Calculated properties

According to DFT-PBEsol, neutral V_Si in cubic HfSiO₄ (space group F-43m, no. 216) (24-atom cell) has an average outward movement of the atoms coordinating the defect site of -0.111 Å and a largest displacement of a host atom of 0.607 Å.
According to DFT-r2SCAN, neutral V_Se in cubic Zn₄SeS₃ (space group P-43m, no. 215) (32-atom cell) has an average outward movement of the atoms coordinating the defect site of -0.370 Å and a largest displacement of a host atom of 0.370 Å.
According to DFT-PBEsol, a neutral Mo vacancy in W2MoSi6 (space group C222) (36-atom cell) has an average outward movement of the atoms coordinating the defect site of -0.074 Å and a largest displacement of a host atom of 0.118 Å.
At the DFT-PBEsol level, neutral V_Al in orthorhombic Ba₃Al₂Si₂ (space group Immm, no. 71) (35-atom cell) shows an average outward movement of the atoms coordinating the defect site of 0.218 Å and a largest displacement of a host atom of 0.253 Å.
At the DFT-r2SCAN level, neutral V_Cd in α-CdP₂ (24-atom cell) shows an average outward movement of the atoms coordinating the defect site of -0.066 Å and a largest displacement of a host atom of 0.154 Å.
According to r2SCAN+D3(BJ), a neutral W vacancy (next to 6 Se) in W2SSe3 (space group P3m1) (24-atom cell) has an average outward movement of the atoms coordinating the defect site of -0.015 Å and a largest displacement of a host atom of 0.084 Å.
According to DFT (LDA), neutral V_Al (site 1 of 6) in orthorhombic Al₆PAs₃Sb₂ (space group Pmm2, no. 25) (24-atom cell) has an average outward movement of the atoms coordinating the defect site of -0.128 Å and a largest displacement of a host atom of 0.272 Å.
According to DFT-PBE, a neutral Hf vacancy (site 1 of 2) in Hf2TiGeO8 (space group Cm) (36-atom cell) has an average outward movement of the atoms coordinating the defect site of 0.205 Å and a largest displacement of a host atom of 0.671 Å.
According to DFT-PBE, neutral V_Ti in cubic Ba₂ZrTiO₆ (space group Fm-3m, no. 225) (40-atom cell) has an average outward movement of the atoms coordinating the defect site of 0.133 Å and a largest displacement of a host atom of 0.133 Å.
At the DFT-PBE level, a neutral Ge vacancy (site 3 of 3) in Ge3Si5 (space group Cm) (32-atom cell) shows an average outward movement of the atoms coordinating the defect site of -0.272 Å and a largest displacement of a host atom of 0.327 Å.
According to DFT-PBEsol, neutral Vac_C in trigonal NbVC (space group P3m1, no. 156) (27-atom cell) has an average outward movement of the atoms coordinating the defect site of 0.073 Å and a largest displacement of a host atom of 0.116 Å.
At the DFT-PBE level, neutral V_Sb in CuPt-type Ga₂AsSb (28-atom cell) shows an average outward movement of the atoms coordinating the defect site of -0.324 Å and a largest displacement of a host atom of 0.635 Å.
According to DFT-PBEsol, neutral Zr_Hf in tetragonal HfZrC₂ (space group P4/mmm, no. 123) (32-atom cell) has an average outward movement of the atoms coordinating the defect site of 0.013 Å and a largest displacement of a host atom of 0.013 Å.
At the DFT-PBE level, neutral P_As in CuPt-ordered Ga₂PAs (28-atom cell) shows an average outward movement of the atoms coordinating the defect site of -0.069 Å and a largest displacement of a host atom of 0.069 Å.
At the PBE+D3(BJ) level, neutral V_S (site 1 of 7) in monoclinic W₂Mo₂SeS₇ (space group Cm, no. 8) (24-atom cell) shows an average outward movement of the atoms coordinating the defect site of -0.045 Å and a largest displacement of a host atom of 0.069 Å.
At the DFT (LDA) level, a neutral P vacancy in zinc-blende InP (space group F-43m) (32-atom cell) shows an average outward movement of the atoms coordinating the defect site of -0.264 Å and a largest displacement of a host atom of 0.264 Å.
At the DFT-PBEsol level, neutral V_W in zeta-Fe2N-type W₂C (24-atom cell) shows an average outward movement of the atoms coordinating the defect site of -0.068 Å and a largest displacement of a host atom of 0.126 Å.
According to DFT-PBEsol, neutral V_Si in orthorhombic SiGe (space group Iba2, no. 45) (32-atom cell) has an average outward movement of the atoms coordinating the defect site of -0.364 Å and a largest displacement of a host atom of 0.979 Å.
At the DFT-r2SCAN level, neutral V_Be in trigonal MgBe₂As₂ (space group P-3m1, no. 164) (45-atom cell) shows an average outward movement of the atoms coordinating the defect site of 0.039 Å and a largest displacement of a host atom of 0.117 Å.
At the PBE+D3(BJ) level, neutral V_Ta in trigonal TaMoSSe₃ (space group P3m1, no. 156) (24-atom cell) shows an average outward movement of the atoms coordinating the defect site of -0.004 Å and a largest displacement of a host atom of 0.083 Å.
According to DFT-PBE, neutral V_Sn in tetragonal SnGe₇ (space group I-42m, no. 121) (32-atom cell) has an average outward movement of the atoms coordinating the defect site of -0.364 Å and a largest displacement of a host atom of 0.377 Å.
According to DFT-PBEsol, neutral Ni_Al in tetragonal RuNiAl₂ (space group P4/mmm, no. 123) (32-atom cell) has an average outward movement of the atoms coordinating the defect site of -0.015 Å and a largest displacement of a host atom of 0.076 Å.
According to DFT-PBE, neutral Sb_Al in rhombohedral InAlSb₂ (space group R3m, no. 160) (28-atom cell) has an average outward movement of the atoms coordinating the defect site of 0.241 Å and a largest displacement of a host atom of 0.297 Å.
At the DFT-PBEsol level, neutral V_Si (site 2 of 3) in monoclinic Si₅C₃Ge₂ (space group C2, no. 5) (30-atom cell) shows an average outward movement of the atoms coordinating the defect site of 0.618 Å and a largest displacement of a host atom of 1.011 Å.
At the DFT-PBEsol level, neutral V_Ti in monoclinic TiTa₂NbC₄ (space group P2/m, no. 10) (32-atom cell) shows an average outward movement of the atoms coordinating the defect site of 0.049 Å and a largest displacement of a host atom of 0.105 Å.
At the DFT-PBEsol level, neutral V_Ca in C15 CaPd₂ (24-atom cell) shows an average outward movement of the atoms coordinating the defect site of -0.060 Å and a largest displacement of a host atom of 0.402 Å.
At the DFT-PBEsol level, neutral V_Si (site 2 of 4) in monoclinic RuNiSi (space group Pm, no. 6) (24-atom cell) shows an average outward movement of the atoms coordinating the defect site of -0.032 Å and a largest displacement of a host atom of 0.152 Å.
According to DFT-PBE, neutral Ge_Si in rhombohedral Ge₃Si (space group R-3m, no. 166) (under +1% of biaxial strain in the (0001) plane ({111} on the underlying cubic axes), 32-atom cell) has an average outward movement of the atoms coordinating the defect site of 0.039 Å and a largest displacement of a host atom of 0.042 Å.
At the rev-vdW-DF2 level, neutral Ni_Te in CdI2-type NiTe₂ (27-atom cell) shows an average outward movement of the atoms coordinating the defect site of -0.145 Å and a largest displacement of a host atom of 0.373 Å.
At the DFT-PBE level, neutral V_Si in tetragonal TiPtSi (space group I-4m2, no. 119) (under -0.8% of biaxial strain in the (001) plane (on the ordered crystal's own axes), 24-atom cell) shows an average outward movement of the atoms coordinating the defect site of 0.062 Å and a largest displacement of a host atom of 0.062 Å.
According to DFT-r2SCAN, neutral V_O (site 2 of 4) in monoclinic K₆Si₂O₇ (space group P2₁/c, no. 14) (30-atom cell) has an average outward movement of the atoms coordinating the defect site of -0.107 Å and a largest displacement of a host atom of 0.127 Å.
According to DFT-r2SCAN, neutral V_Li in ferroelectric LiNbO₃ (40-atom cell) has an average outward movement of the atoms coordinating the defect site of 0.111 Å and a largest displacement of a host atom of 0.142 Å.